DFT results

DFT (PBE) run on β-quartz SiO2, uniaxial [1-100] strain of +0.5% (remark: doubtful) finished: orientationally averaged effective hole mass (harmonic average) = 3.056 m0
DFT (PBEsol) run on tetragonal CuAsSe2 (P-4m2) finished: volume per atom = 22.3 Å³ per atom
EAM (force field) run on rhombohedral PtCu4Al2 (R3m), uniaxial [0001] strain of +1.6% finished: strain energy Es = 1.391 meV/atom, uniaxial stress (tension positive) = 2.017 GPa
PBE+D3(BJ) run on trigonal Sn2SSeTe2 (P3m1) (remark: doubtful: the result may have an error that comes from the set-up or the analysis) finished: average first-shell bond length around the Sn site = 2.792 Å
PW91 run on tetragonal CaH2 (P42/nmc), 16 GPa finished: calculated bandgap energy = 0.00 eV
DFT (PBEsol) run on LaPt2Si (R-3m) finished: volume per atom = 19.9 Å³ per atom
PET-OMAD-S (machine-learned potential) run on Al2AsN (Cm) finished: volume per atom = 15.5 Å³ per atom
DFT (r2SCAN) run on Al6N5As (Cm) finished: volumetric mass density = 3.527 g/cc, average nearest-neighbor distance = 1.934 Å, unit-cell parameter a = 12.01 Å, b lattice parameter = 3.241 Å, cell parameter along the c axis = 7.670 Å, interaxial angle β in the conventional cell = 104.6 deg
DFT (PBEsol) run on monoclinic CaHfH6 (C2/m) (remark: doubtful) finished: electronic density of states near the Fermi level (within about 0.2 eV) = 0.026 states/eV per atom
DFT (PBE) run on Na2CoRuO4 (C2/m), +2.4% biaxial strain in the (100) plane, other dimensions held finished: magnetic moment per atom = 0.61 Bohr magnetons per atom
PET-OMat-S (machine-learned potential) run on cubic TiCo (Pm-3m) finished: largest normal-mode wavenumber at the simulation cell's Brillouin-zone center = 263.7 cm-1
DFT (LDA) run on tetragonal Sr6PbSnO2 (P4/mmm) finished: incompressibility = 54 GPa